Simulation summary

crystal & method & remark & mean coordination number of O \\
\hline
amorphous indium-gallium-tin oxide with a cation ratio of In:Ga:Sn = 4:1:1 & r2SCAN meta-GGA & a learned potential made the glass; not checked against measurements & 3.47 \\
amorphous indium-tin-zinc oxide with a cation ratio of In:Sn:Zn = 3:1:2 & r2SCAN meta-GGA & a learned potential made the glass; not checked against measurements & 3.69 \\